DFT results

According to transition-state theory on PBEsol with r²SCAN+rVV10's prefactor, a single Mo adatom on Cu(100) with 0.25 ML Si substituted into the top layer (remark: not checked against measurements; the adatom is metastable, as it's lower once it enters or rearranges the surface; functionals disagree on its spin; the added element's arrangement is assumed) has a rate per path of hopping in the easiest direction (25 °C) of 6.3e-06 s⁻¹, a rate per path of hopping in the easiest direction (100 °C) of 0.024 s⁻¹, a rate per path of hopping in the easiest direction (250 °C) of 280 s⁻¹ and a rate per path of hopping in the easiest direction (400 °C) of 51000 s⁻¹.